- wurtzite gallium nitride, Fe interstitial defect, charge +3, spin 5/2, about C3v symmetry, nucleus: Ga with 4 N at 1.93 to 2.02 Å, 4.21 Å from the atom with the most spin, mean of 3 alike: HSE (remark: the isotropic part lacks core polarization) isotropic hyperfine parameter a(⁶⁹Ga) 0.78 MHz, b(⁶⁹Ga) (axial hf term, A∥ = a + 2b) 0.73 MHz
- InGaZnO4 in P2/m, Pt on Ga's site, Ga and Zn ordered in rows, charge 0, spin 1/2, about Cs symmetry, nucleus: Ga with 5 O at 1.88 to 2.14 Å, 5.46 Å from the atom with the most spin: PBEsol on HSE06 geometries (remark: the isotropic part lacks core polarization) isotropic hyperfine parameter a(⁶⁹Ga) 22.6 MHz, b(⁶⁹Ga) (axial hf term, A∥ = a + 2b) 0.45 MHz
- cubic gallium phosphide, Ga vacancy, charge -1, spin 1, about C3v symmetry, nucleus: Ga with 4 P at 2.36 to 2.37 Å, 4.61 Å from the atom with the most spin, mean of 3 alike: DD-PBE0 on HSE06 geometries (remark: the isotropic part lacks core polarization) isotropic hyperfine parameter a(⁶⁹Ga) -4.87 MHz, b(⁶⁹Ga) (axial hf term, A∥ = a + 2b) -0.13 MHz
- beta-gallium oxide, complex formed by a native O interstitial and a native O interstitial, charge -1, spin 1/2, about Ci symmetry, nucleus: Ga with 6 O at 1.94 to 2.11 Å, 4.26 Å from the atom with the most spin, mean of 2 alike: DD-PBE0 on HSE06 geometries (remark: this charge is never the stable one; the isotropic part lacks core polarization) isotropic hyperfine parameter a(⁶⁹Ga) 3.98 MHz, b(⁶⁹Ga) (axial hf term, A∥ = a + 2b) 1.32 MHz
- zincblende gallium arsenide, Ga antisite on the As site, charge -1, spin 1/2, about C3v symmetry, nucleus: Ga with 4 As at 2.46 Å, 6.23 Å from the atom with the most spin, mean of 3 alike: DD-PBE0 on HSE06 geometries (remark: the isotropic part lacks core polarization) isotropic hyperfine parameter a(⁶⁹Ga) 35.5 MHz, b(⁶⁹Ga) (axial hf term, A∥ = a + 2b) 5.73 MHz
- alpha-quartz SiO2 in P3221, Ga on Si's site next to N on O's site, charge +1, spin 1/2, about C1 symmetry, nucleus: Ga with 3 O at 1.74 to 2.06 Å and 1 N at 1.95 Å, part of the defect, 1.95 Å from the atom with the most spin: PBEsol on HSE06 geometries (remark: the isotropic part lacks core polarization) isotropic hyperfine parameter a(⁶⁹Ga) -91.0 MHz, b(⁶⁹Ga) (axial hf term, A∥ = a + 2b) -2.50 MHz